First-principles data

crystal	case	theory	remark	Si-O bond length (min) [Å]	longest Si–O bond length [Å]	distance from Si to the nearest N atom of the adsorbate [Å]	maximum Si–N bond distance to the adsorbate [Å]
dried amorphous SiO2, with strained, exposed Si and 1.4 free OH per nm²	surface Si atom (bonded to 4 O, and to 2 N of the adsorbate; 1.2 Å below the adsorbate-free surface's top heavy atom) beside intact adsorbed Ta(NMe2)5, coverage 0.69 per nm²	r2SCAN+rVV10	one small patch, and a learned potential made the glass; the surface is metastable, as it has a lower form; at best metastable, as a reacted form is lower	1.71	1.97	2.00	2.03